DFT results

SrYCuTeS2 (#63), hole transport by HSE06 + SOC => Seebeck coefficient at 300 K (doping 1e+18 per cm³) 519 μV/K, Seebeck coefficient at 300 K (doping 1e+19 per cm³) 321 μV/K, Seebeck coefficient at 300 K (doping 1e+20 per cm³) 130 μV/K, Seebeck coefficient at 300 K (doping 1e+21 per cm³) 17 μV/K